1. reaction Ru(acac)2(CO)2* → Ru(CH3C(O)CHC(CH2)O)(acac)(CO)2* + H* on Ru(10-15) precovered with 4.1 CH3 per nm², 1.69 nm² cell, acac: acetylacetonate: harmonic transition-state theory on rev-vdW-DF2 (remark: this method missed its lab check on clean surfaces' barriers; may be too fast, as any rise to the separated fragments isn't counted) log10(k_f/s⁻¹) at 200 °C 5.4, log10(k_f/s⁻¹) at 300 °C 6.6, log10(k_f/s⁻¹) at 400 °C 7.4
2. the reaction CH3OH* → CH2OH* + H* on Ir(111) precovered with 9.7 O per nm², 1.03 nm² cell: harmonic transition-state theory on optB88-vdW//rev-vdW-DF2 (remark: the same calculation in rev-vdW-DF2 missed its lab check on clean surfaces' barriers; the layer rearranges into a higher form than its reference, and a lower one may exist; the barrier may be too high, as the path starts above the reactants' lowest state; the search may have missed a lower arrangement of the layer) log10(k_f/s⁻¹) at 200 °C -0.6, log10(k_f/s⁻¹) at 300 °C 1.8, log10(k_f/s⁻¹) at 400 °C 3.5, base-10 logarithm of the per-site reverse rate constant in s⁻¹ at 300 °C and unit coverages 7.8
3. dissociation step *Rh(CH2CHCH2)(CO) → *Rh(CO) + *CH2CHCH2 on the (100) facet of Rh: harmonic transition-state theory on RPBE//rev-vdW-DF2 log10(k_f/s⁻¹) at 200 °C 10.8, log10(k_f/s⁻¹) at 300 °C 11.1, log10(k_f/s⁻¹) at 400 °C 11.4, base-10 logarithm of the per-site reverse rate constant in s⁻¹ at 300 °C and unit coverages 11.4